gallium phosphide GaP, Mg_Ga–V_P, charge -1, spin 1/2, about Cs symmetry, nucleus: Ga with 4 P at 2.36 to 2.37 Å, 3.98 Å from the atom with the most spin by HSE06 -> net spin on the atom (in its Voronoi cell) 0.015 electrons, net s spin on the atom (in its PAW sphere) 0.005 electrons, net p spin on the atom (in its PAW sphere) 0.007 electrons, net d spin on the atom (in its PAW sphere) 0.002 electrons